Formula; Space group; Theory; Elastic constant C44 [GPa]; Isotropic Poisson ratio (VRH); Polycrystalline longitudinal sound velocity [km s⁻¹]; Polycrystalline shear wave velocity [km s⁻¹]; Debye temperature from elastic constants [K]
tetragonal ZrWGeSi₃; P4mm, no. 99; PET-OMAD-S (machine-learned potential); 136.6; 0.224; 6.134; 3.656; 487.6